{"formula": "Si-I", "case": "Ti_Si, charge -1, spin 1/2, about D2d symmetry, nucleus: Si with 3 Si at 2.33 to 2.34 Å and 1 Ti at 2.50 Å, 2.5 Å from the atom with the most spin, mean of 4 alike", "xc": "DD-PBE0 on HSE06 geometries", "remark": "sensitive to the k-mesh; the isotropic part lacks core polarization", "Si-29 contact hyperfine constant [MHz]": 25.7, "silicon-29 dipolar hyperfine coupling constant (A∥ − A_iso)/2 [MHz]": 1.28}
{"formula": "gas-phase reaction PF2 → PF + F", "xc": "a collision-limit estimate on CCSD(T)//PBE0-D3(BJ)", "remark": "not checked against measurements", "upper bound on log10(k∞/s⁻¹) at 200 °C": -37.8, "upper bound on log10(k∞/s⁻¹) at 300 °C": -28.3, "upper bound on log10(k∞/s⁻¹) at 400 °C": -21.7}
{"formula": "gas-phase dissociation guan → (CH3)2CHNC(N(CH3)2)NC(CH3)2 + H", "case": "parent molecule: the neutral radical of the N,N'-diisopropyl-2-dimethylamidoguanidinato ligand", "xc": "r²SCAN-D4//ωB97X-D3(BJ)", "remark": "not checked against measurements", "BDE at 0 K [eV]": 1.23}
{"formula": "neutral Na atom interacting with a neutral Au atom in vacuum", "case": "ΔE = E_pair − ΣE_atom, lowest electronic state identified", "xc": "scalar-relativistic Hartree-Fock", "remark": "not checked against measurements", "pair potential V(r) at r = 2 Å [eV]": 0.907, "pair potential V(r) at r = 2.2 Å [eV]": -0.256}
{"formula": "B3-type GaN with cation-site occupancies of 12.5% Zn and 4.17% Mo", "case": "fully relaxed, single Ga40Zn6Mo2N48 SQS", "xc": "GGA-PBEsol", "remark": "not checked against measurements", "total energy difference with respect to the wurtzite phase [meV per formula unit]": 2.1}
{"formula": "amorphous HfAl2O5", "case": "reaction Al-O + H2O → Al-OH + H-O of one molecule with one Al-O bond, at one 1.77 Å bond picked as typical, with the attacked Al bonded to 4 O, and the leaving O to 2 Al and 1 Hf at angles of 113° and 142° to the bond", "xc": "transition-state theory on r²SCAN+rVV10", "remark": "not checked against measurements; a learned potential made the glass; other bonds change too; may be several orders of magnitude too high; the search is unsure in glasses with a metal; rough, as the saddle's unstable mode wasn't resolved; the attacked bond doesn't fully break; a higher saddle may lie on the way; no tunnelling or back reaction", "base-10 logarithm of the per-bond reaction rate in s⁻¹ under equilibrium with the gas phase (p = 1 bar, T = 25 °C)": -15.6}
{"formula": "a-SiO2 (4.1 OH/nm²)", "case": "C atom (in a molecule with no bond to the surface; bonded to 3 H and C; 2.9 Å above the adsorbate-free surface's top heavy atom) of intact adsorbed (3-aminopropyl)triethoxysilane, at a coverage of 0.69/nm²", "xc": "PBEsol ΔSCF on r²SCAN+rVV10 geometries", "remark": "not checked against measurements; one small patch, and a learned potential made the glass; the surface is metastable, as it has a lower form", "core-level C 1s binding-energy shift (relative to C bonded to 3 H and C in gaseous APTES) [eV]": 0.63}
{"formula": "the reaction Al(CH3CH(CH2)CH3)3F* → Al(CH3CH(CH2)CH3)2F* + CH3CH(CH2)CH3* on Al/Ir-terminated IrAl(110)", "xc": "rev-vdW-DF2", "remark": "this method puts whole depositions too far uphill; a bond is so stretched that an adsorbate may be little more than its pieces", "energy of reaction with all species adsorbed separately [eV]": -1.17}
{"formula": "reaction MoHCp(CO)* → MoH(Cp)* + CO* on Mo(110)", "xc": "rev-vdW-DF2", "remark": "this method missed its lab check; only an estimate, as no saddle converged; further bonds break past the saddle", "activation barrier relative to the adsorbed reactant [eV]": 0.95}
{"formula": "amorphous 4:2:3 indium-gallium-zinc oxide", "case": "O atom (bonded to 1 In and 3 Zn; 3.00 Å from the defect) at interstitial H (charge +1; as a hydroxyl; nearest metals Zn at 2.2 Å, Zn at 2.6 Å, In at 2.6 Å, In at 2.7 Å and In at 2.8 Å)", "xc": "LAK on r²SCAN geometries", "remark": "such values missed their lab check; a learned potential made the glass", "C_Q (e²qQ/h) of ¹⁷O [MHz]": 2.19}
{"formula": "C5F10O → (CF3)2CFC(O)CF2 + F (gas phase)", "case": "parent molecule: perfluoro(3-methyl-2-butanone)", "xc": "r²SCAN-D4//ωB97X-D3(BJ)", "remark": "not checked against measurements", "BDE at 0 K [eV]": 4.55}
{"formula": "borophosphosilicate glass with three B and two P to 14 Si (modelled as Si28B6P4O75)", "case": "one Kr atom, at one cell's lowest site, centred 2.9 Å from the nearest atom of the undisturbed glass, closest contact Kr to O 3.12 Å", "xc": "PBE0-D3(BJ) on r²SCAN+rVV10 geometries", "remark": "not checked against measurements; the glass is a bond-switching model", "energy of solution from the gas phase (negative if energetically favourable) [eV]": -0.12}
{"formula": "gaseous AsCl2(SMe)", "case": "name: dichloro(methanethiolato)arsine", "xc": "PBE0-D3(BJ)//ωB97X-D3(BJ)", "remark": "not checked against measurements", "vertical IE [eV]": 9.44, "adiabatic ionisation potential (AIP) [eV]": 9.03, "vertical electron affinity [eV]": 0.27, "EA (adiabatic) [eV]": 1.64, "anion vertical detachment energy [eV]": 3.08}
{"formula": "orthorhombic TiSi2", "sg": "No. 70", "case": "bound C–vacancy pair, with the vacancy on the Ti site,, nearest neighbors of C: 4 Si", "xc": "r²SCAN", "C Bader charge [e]": -2.62, "V_Bader(C) [Å^3]": 14.4}
{"formula": "Cl atom loss from gas-phase CoFCl2⁻ to give CoFCl⁻", "xc": "ωB97M-V//ωB97X-D3(BJ)", "remark": "not checked against measurements", "energy of dissociation at 0 K [eV]": 3.94}
{"formula": "pre-reactive complex in the gas-phase reaction of CH3CH2OH with Si(NH2)4 to give NH3 and Si(NH2)3(OCH2CH3)", "case": "singlet; second reactant: a molecular model of an amino group; surface modeled: silicon nitride", "xc": "ωB97M-V//ωB97X-D3(BJ)", "remark": "not checked against measurements", "298 K enthalpy referenced to the isolated reactants [kJ/mol]": -28.1}